DFT results

## spinel MgGa2O4, temperature: 300
Boltzmann equation in r²SCAN results
mean lattice thermal conductivity at 300 K by the Boltzmann equation in r2SCAN: 22.47 W/(m K)
lattice thermal conductivity in r2SCAN at 300 K in the worst direction: 22.5 W/(m K)
ratio of the best direction's lattice thermal conductivity to the worst's at 300 K by the Boltzmann equation in r2SCAN: 1.00
mean width of the phonons, as a share of their frequency, at 300 K by the Boltzmann equation in r2SCAN: 1.43 %
share of the lattice thermal conductivity that is tunnelling between modes at 300 K by the Boltzmann equation in r2SCAN: 3.58 %
measured: thermal conductivity 16.26 W/(m K) (spinel, single crystal, 298 K)

## CdI2-type SiS2 (space group P-3m1), temperature: 300
Boltzmann equation in r²SCAN+D4 results
mean lattice thermal conductivity at 300 K by the Boltzmann equation in r2SCAN: 25.18 W/(m K)
lattice thermal conductivity in r2SCAN with dispersion forces at 300 K in the worst direction: 2.86 W/(m K)
ratio of the best direction's lattice thermal conductivity to the worst's at 300 K by the Boltzmann equation in r2SCAN: 12.69
mean width of the phonons, as a share of their frequency, in r2SCAN with dispersion forces at 300 K: 1.0 %
share of the lattice thermal conductivity that is tunnelling between modes at 300 K by the Boltzmann equation in r2SCAN: 0.56 %

## MgCd3Se4 (space group P-43m), temperature: 300
Boltzmann equation in r²SCAN+rVV10 results
mean lattice thermal conductivity at 300 K by the Boltzmann equation in r2SCAN: 4.76 W/(m K)
lattice thermal conductivity in its worst direction at 300 K by the Boltzmann equation in r2SCAN: 4.76 W/(m K)
ratio of the best direction's lattice thermal conductivity to the worst's at 300 K by the Boltzmann equation in r2SCAN: 1.00
mean width of the phonons, as a share of their frequency, in r2SCAN with dispersion forces at 300 K: 1.9 %
share of the lattice thermal conductivity that is tunnelling between modes at 300 K by the Boltzmann equation in r2SCAN: 3.40 %

## CuGaGeTe4 (space group I-4), temperature: 300
Boltzmann equation in r²SCAN results
mean lattice thermal conductivity at 300 K by the Boltzmann equation in r2SCAN: 4.81 W/(m K)
lattice thermal conductivity in its worst direction at 300 K by the Boltzmann equation in r2SCAN: 4.38 W/(m K)
ratio of the best direction's lattice thermal conductivity to the worst's at 300 K by the Boltzmann equation in r2SCAN: 1.30
mean width of the phonons, as a share of their frequency, at 300 K by the Boltzmann equation in r2SCAN: 1.23 %
share of the lattice thermal conductivity that is tunnelling between modes at 300 K by the Boltzmann equation in r2SCAN: 0.85 %

## Na2AuP (space group Cmcm), temperature: 300
Boltzmann equation in r²SCAN results
mean lattice thermal conductivity at 300 K by the Boltzmann equation in r2SCAN: 1.34 W/(m K)
lattice thermal conductivity in its worst direction at 300 K by the Boltzmann equation in r2SCAN: 1.19 W/(m K)
ratio of the best direction's lattice thermal conductivity to the worst's at 300 K by the Boltzmann equation in r2SCAN: 1.20
mean width of the phonons, as a share of their frequency, at 300 K by the Boltzmann equation in r2SCAN: 5.50 %
share of the lattice thermal conductivity that is tunnelling between modes at 300 K by the Boltzmann equation in r2SCAN: 13.37 %

## Cd4Mn8Se3S9 (space group P-4m2), temperature: 300
Boltzmann equation in r²SCAN results
remark: without scattering by spins
mean lattice thermal conductivity at 300 K by the Boltzmann equation in r2SCAN: 4.30 W/(m K)
lattice thermal conductivity in r2SCAN at 300 K in the worst direction: 2.75 W/(m K)
ratio of the lattice thermal conductivity in r2SCAN at 300 K in the best direction to that in the worst: 1.8

## NaCuIn2Te4 (space group I-4), temperature: 300
Boltzmann equation in r²SCAN results
mean lattice thermal conductivity at 300 K by the Boltzmann equation in r2SCAN: 1.63 W/(m K)
lattice thermal conductivity in its worst direction at 300 K by the Boltzmann equation in r2SCAN: 1.52 W/(m K)
ratio of the best direction's lattice thermal conductivity to the worst's at 300 K by the Boltzmann equation in r2SCAN: 1.11
mean width of the phonons, as a share of their frequency, at 300 K by the Boltzmann equation in r2SCAN: 2.54 %
share of the lattice thermal conductivity that is tunnelling between modes at 300 K by the Boltzmann equation in r2SCAN: 4.00 %

## MgSb2 (space group I4122), temperature: 300
Boltzmann equation in r²SCAN+rVV10 results
mean lattice thermal conductivity at 300 K by the Boltzmann equation in r2SCAN: 3.44 W/(m K)
lattice thermal conductivity in its worst direction at 300 K by the Boltzmann equation in r2SCAN: 3.05 W/(m K)
ratio of the best direction's lattice thermal conductivity to the worst's at 300 K by the Boltzmann equation in r2SCAN: 1.38
mean width of the phonons, as a share of their frequency, at 300 K by the Boltzmann equation in r2SCAN: 1.11 %
share of the lattice thermal conductivity that is tunnelling between modes at 300 K by the Boltzmann equation in r2SCAN: 1.46 %